SiO2(101) (α-cristobalite, single SiOH: 4.9 nm⁻²), C atom (bonded to 3 H and Al; C-Al 1.96 Å) of intact adsorbed AlMe3, 0.61 nm⁻² coverage
functional: r²SCAN ΔSCF on r²SCAN+rVV10 geometries
remark: not checked against measurements
C 1s binding energy shift relative to C bonded to 3 H and Al in gas-phase trimethylaluminum: -1.05 eV
C 1s core-electron binding-energy shift excluding final-state relaxation, relative to C coordinated by 3 H and Al in gas-phase AlMe₃: -0.50 eV
final-state (screening) part of the C 1s shift (relative to C bonded to 3 H and Al in gaseous AlMe3): -0.55 eV